DFT results

Formula	System	Functional	Remark	Result
α-cristobalite SiO2(101) with 4.9 single silanols per nm²	band of the torsion of OH bonded to Si (one mode per cell) at the reacting site after the step O-HfCl3* + glycol → O-HfCl2(OCH2CH2OH)* + HCl (earlier: HfCl4 binds at O-H and loses Cl as HCl), 1.6 nm² cell	rev-vdW-DF2	not checked against measurements; the product may have lower forms	infrared intensity (per cell, field normal to the surface) 4.6 km/mol
Si(001)-(2×1) surface terminated with hydrogen except at the reaction site	band of the bend of SiH bonded to three Si (2 modes per cell) at the reacting site after the step Ge2H6(g) → Ge2H5* + H* (at the two atoms of one dimer (bare Si and bare Si)), 2.4 nm² cell	GGA-PBEsol	not checked against measurements; the product may have lower forms	infrared intensity (per cell, field normal to the surface) 14 km/mol
bare Mo(110)	band of the wag of CH2 bonded to three Mo (one mode per cell) at the reacting site after the step Me* → CH2* + H* (earlier: Me is adsorbed alone), 1.1 nm² cell	rev-vdW-DF2	not checked against measurements; the product may have lower forms	infrared intensity (per cell, field normal to the surface) 0.0 km/mol
bare Ge(100), with buckled dimers (p(2×2))	band of the umbrella of CH3 bonded to N (mixed with the antisymmetric deformation of CH3 bonded to N; 8 modes per cell) at the reacting site after the step Hf(NMe2)4 → Hf(NMe2)3* + NMe2*, 1.3 nm² cell	GGA-PBEsol	not checked against measurements; another conformer than in r2SCAN+rVV10; the product may have lower forms	infrared intensity (per cell, field normal to the surface) 4.8 km/mol
aminated monoclinic HfO2(001), with 3.8 bridging NH2 and 3.8 bridging OH per nm²	band of the bend of NH bonded to three Hf (the higher in wavenumber of 2 such; one mode per cell) at the reacting site after the step N-H* + HfCl4 → N-HfCl3* + HCl, 1.1 nm² cell	rev-vdW-DF2	not checked against measurements; the product may have lower forms	infrared intensity (per cell, field normal to the surface) 32 km/mol
InGaZnO4 (amorphous, surface OH: 6.9 nm⁻²)	band of the bend of OH bonded to Ga (the higher in wavenumber of 2 such; one mode per cell) at the reacting site before the step O-H* + O-ZnEt* → (O)2Zn* + C2H6 (earlier: ZnEt2 binds at O-H and loses Et as C2H6), 1.2 nm² cell	GGA-PBEsol	not checked against measurements; one small patch, and a learned potential made the glass; rough, from few k-points	infrared intensity (per cell, summed over both in-plane directions) 100 km/mol
β-Si3N4(0001) covered with NH2 (6.0 nm⁻²) and NH (6.0 nm⁻²)	band of the N-H stretch of weakly hydrogen-bonded NH bonded to Hf and Si (one mode per cell) at the reacting site after the step N-Hf(NH2)(NMe2)2* + NH3 → N-Hf(NH2)2(NMe2)* + HNMe2 (earlier: Hf(NMe2)4 binds at N-H and loses NMe2 as HNMe2, then NH3 replaces the grafted group's NMe2 with NH2, releasing HNMe2), 1.5 nm² cell	r²SCAN+rVV10	not checked against measurements; the product may have lower forms	infrared intensity (per cell, field normal to the surface) 1.4 km/mol
hydroxylated α-Al2O3(0001), with 15.3 bridging OH per nm²	band of the symmetric C-H stretch of CH3 bonded to Si (3 modes per cell) at the reacting site before the step O-SiMe3* + ZnEt2 → O-ZnEt* + SiMe3Et (earlier: SiMe3(NMe2) binds at O-H and loses NMe2 as HNMe2), 1.4 nm² cell	GGA-PBEsol	not checked against measurements; rough, from few k-points	infrared intensity (per cell, summed over both in-plane directions) 25 km/mol